DFT results

r²SCAN gives La2Sn3Bi5 [Cmmm, #65] a ρ of 9.08 g/cm3, an energy relative to competing phases of 109 meV per atom, a cohesive energy of 3.32 eV/atom and an electronic density of states at the Fermi level N(EF) of 0.52 per eV per atom. r2SCAN+rVV10 predicts that Zr6TlAl6C9Sb2 [P-3m1, #164] has a ρ of 6.03 g/cm3, an energy relative to competing phases of 27 meV per atom, a cohesive energy of 6.28 eV/atom and an electronic density of states at the Fermi level N(EF) of 0.21 per eV per atom.